BaF2(110)/MgSc2S4(110) stack
functional: r2SCAN+rVV10 with HSE06 band edges
valence band offset of BaF2 with respect to MgSc2S4: -3.61 eV
conduction band offset of BaF2 with respect to MgSc2S4: 2.61 eV

Ag on Ge(110)
functional: r2SCAN with HSE06 band edges
Schottky barrier to the conduction band: 0.635 eV
Schottky barrier to the valence band: 0.0177 eV
experiment: Ag on Ge: Schottky barrier for electrons 0.54 eV (300 K, typical value, clean interface, zero field)

P63/mmc Tc(10-11) on Fm-3m CdF2(110)
functional: r2SCAN+rVV10
remark: this method failed a lab check: work of separation
work of separation: 1.57 J/m^2

cadmium thorium telluride CdTh6Te5 (space group P4/mmm, #123)
functional: r2SCAN+rVV10
mean atomic volume: 28.4 Å³ per atom

Fm-3m SrF2(110) on Cmme Pb2OClF(001)
functional: r2SCAN+rVV10 with HSE06 band edges
valence band offset of SrF2 with respect to Pb2OClF: -2.05 eV
conduction band offset of SrF2 with respect to Pb2OClF: 3.68 eV

Rh(100)/4H SiC(10-10)
functional: r2SCAN+rVV10
smallest cross-interface atomic separation: 2.00 angstrom
interfacial dipole shift: -0.0547 eV

Fm-3m ZrN(100) on R-3c AlF3(10-14)
functional: r2SCAN+rVV10
remark: this method failed a lab check: work of separation
work of separation: 1.03 J/m^2

CdF2(111)/La3TaO7(110) stack
functional: r2SCAN+rVV10 with HSE06 band edges
valence band offset of CdF2 with respect to La3TaO7: -2.21 eV
conduction band offset of CdF2 with respect to La3TaO7: -1.91 eV

Fm-3m BaF2(110) on P2/c ScTaO4(110)
functional: r2SCAN+rVV10 with HSE06 band edges
valence band offset of BaF2 with respect to ScTaO4: -1.97 eV
conduction band offset of BaF2 with respect to ScTaO4: 1.07 eV

ScTaNi2Al2 intermetallic (space group Cmc2_1, #36)
functional: DFT-r2SCAN
net spin moment: 0.00 μB/atom

AuI(001)/AgAlO2(10-10)
functional: r2SCAN+rVV10
work of separation: 0.301 J/m^2
smallest cross-interface atomic separation: 3.01 angstrom
interfacial dipole shift: -0.171 eV

NiAs(10-11)/cubic ZnS(110)
functional: r2SCAN+rVV10
smallest cross-interface atomic separation: 2.17 angstrom
interfacial dipole shift: -0.446 eV

Au(111)/Cs2ZrCl6(111)
functional: r2SCAN+rVV10
smallest cross-interface atomic separation: 3.24 angstrom
interfacial dipole shift: 0.844 eV

Y3Si2Te2 (space group P-6m2)
functional: r2SCAN+rVV10
first-step magnesium uptake by weight of starting material: 2.1 %

Na2S(110)/KCl(100) stack, fit 2
functional: r2SCAN+rVV10 with HSE06 band edges
valence band offset of Na2S with respect to KCl: 1.89 eV
conduction band offset of Na2S with respect to KCl: -1.12 eV

Ir(111)/Nb3Ge(111)
functional: r2SCAN+rVV10
work of separation: 4.80 J/m^2
smallest cross-interface atomic separation: 2.54 angstrom
contact potential: 1.92 eV